Computed values

[LAK] MgCu2SiS2TeSe [Cm] (remark: doubtful: it includes the strain energy of another functional's geometry): mixing energy relative to MgCu2SiS2Se2 and MgCu2SiS2Te2 in the Fmm2 structure = 3.787 meV atom⁻¹